Calculated properties

Crystal  Space group  Case  Theory  Remark  Result  experiment
V₃Mo₂Cr₄  P3̄m1, No. 164  [11̄00], [112̄0] shear strain component = +1.5%  vdW-DF2  -  electronic DOS in a window of about ±0.2 eV centered on the Fermi energy 0.603 states/eV per atom  -
TiMnPdCd  Pmmm, No. 47  -  MS0  doubtful  electronic DOS in a window of about ±0.2 eV centered on the Fermi energy 0.695 states/eV per atom; average v_F 3.629 10⁵ m/s; spin polarization around the Fermi energy -18.55 %; maximum spin magnetic moment on a single atom 3.290 μ_B  -
Ti₄Au₃  I4/mmm, No. 139  -  WC  -  electronic DOS in a window of about ±0.2 eV centered on the Fermi energy 0.787 states/eV per atom  -
CuInSn  R3̄m, No. 166  -  TM  -  electronic DOS in a window of about ±0.2 eV centered on the Fermi energy 0.421 states/eV per atom  -
TiCo₂IrSi₅  P3m1, No. 156  under biaxial strain of +1% in the (0001) plane  rSCAN  -  electronic DOS in a window of about ±0.2 eV centered on the Fermi energy 0.487 states/eV per atom  -
LaLuAsBi  R3m, No. 160  constrained to the LaLuSbBi lattice  rSCAN  -  electronic DOS in a window of about ±0.2 eV centered on the Fermi energy 0.101 states/eV per atom  -
Si3Se4  C2/m  on the lattice of Ge3Se4  HSE06 hybrid DFT  -  electronic DOS in a window of about ±0.2 eV centered on the Fermi energy 0.244 states/eV per atom  -
V₄Zr  I4/m, No. 87  -  DFT (PBEsol)  -  electronic DOS in a window of about ±0.2 eV centered on the Fermi energy 1.596 states/eV per atom  -
Cr₃Ni₅  Cmmm, No. 65  -  optPBE-vdW  doubtful  electronic DOS in a window of about ±0.2 eV centered on the Fermi energy 1.446 states/eV per atom; spin polarization around the Fermi energy 34.60 %; maximum spin magnetic moment on a single atom 1.948 μ_B  -
hcp lutecium  -  [112̄0] axis strained uniaxially by +1.5%  r²SCAN+rVV10  -  electronic DOS in a window of about ±0.2 eV centered on the Fermi energy 1.643 states/eV per atom; average v_F 3.050 10⁵ m/s  -
Ti₃MoRu₃Co  P4mm, No. 99  -  TM  -  electronic DOS in a window of about ±0.2 eV centered on the Fermi energy 0.495 states/eV per atom; spin polarization around the Fermi energy 5.03 %; maximum spin magnetic moment on a single atom 1.465 μ_B  -
Sc₅Ni  C2/m, No. 12  -  BLYP  -  electronic DOS in a window of about ±0.2 eV centered on the Fermi energy 1.421 states/eV per atom  -
Fe₃Ni  Cmmm, No. 65  -  DFT (PBEsol)  -  electronic DOS in a window of about ±0.2 eV centered on the Fermi energy 1.110 states/eV per atom; average v_F 2.866 10⁵ m/s; spin polarization around the Fermi energy -6.20 %; maximum spin magnetic moment on a single atom 2.359 μ_B; MCA energy (positive for easy-axis anisotropy) -0.004 meV per atom; magnetocrystalline anisotropy constant K (K > 0 for an easy axis) -0.056 MJ/m³  -
Ta₄WC₄  I4/m, No. 87  -  AM05  -  electronic DOS in a window of about ±0.2 eV centered on the Fermi energy 0.250 states/eV per atom  -
TiFeO3  R-3c  -  DFT (PBEsol)  not the ground state  electronic DOS in a window of about ±0.2 eV centered on the Fermi energy 0.485 states/eV per atom; spin polarization around the Fermi energy -91.40 %; maximum spin magnetic moment on a single atom 3.494 μ_B  TiFeO3 (ilmenite, R-3): ordered moment 4 μB (for Fe)
BiVSe4  C2/m  on the lattice of BiTaSe4  rev-vdW-DF2  -  electronic DOS in a window of about ±0.2 eV centered on the Fermi energy 0.692 states/eV per atom; spin polarization around the Fermi energy 50.59 %; maximum spin magnetic moment on a single atom 0.642 μ_B  -
NiZr₄N₅  I4/m, No. 87  -  LDA (VWN)  -  electronic DOS in a window of about ±0.2 eV centered on the Fermi energy 0.510 states/eV per atom; spin polarization around the Fermi energy -36.15 %; maximum spin magnetic moment on a single atom 0.914 μ_B  -
Pt₄SiGe₃  Pm, No. 6  under biaxial strain of +1% in the (100) plane  DFT (PBEsol)  -  electronic DOS in a window of about ±0.2 eV centered on the Fermi energy 0.255 states/eV per atom; ΔE vs. the undeformed cell 2.185 meV per atom; average in-plane stress (tensile positive) 2.106 GPa  -
WRu₃CoSi₅  P4mm, No. 99  under biaxial strain of +1.2% in the (001) plane  r²SCAN+rVV10  -  electronic DOS in a window of about ±0.2 eV centered on the Fermi energy 0.450 states/eV per atom; ΔE vs. the undeformed cell 4.723 meV per atom; average in-plane stress (tensile positive) 5.364 GPa  -
AlPd₆Te  P4/mmm, No. 123  constrained to the ScPd₆Te lattice  optB88-vdW  -  electronic DOS in a window of about ±0.2 eV centered on the Fermi energy 0.717 states/eV per atom  -
Ta₂Au₃  I4/mmm, No. 139  [100] axis strained uniaxially by +2%  AM05  -  electronic DOS in a window of about ±0.2 eV centered on the Fermi energy 0.623 states/eV per atom  -
ScNbP₂  P4/mmm, No. 123  -  r2SCAN meta-GGA  -  electronic DOS in a window of about ±0.2 eV centered on the Fermi energy 0.530 states/eV per atom; average v_F 6.217 10⁵ m/s  -
Sc5RhNi4  P4/mmm  -  r2SCAN meta-GGA  -  electronic DOS in a window of about ±0.2 eV centered on the Fermi energy 0.571 states/eV per atom  -
Ga₄NPSb₂  R3m, No. 160  -  DFT (PBEsol)  -  electronic DOS in a window of about ±0.2 eV centered on the Fermi energy 0.160 states/eV per atom  -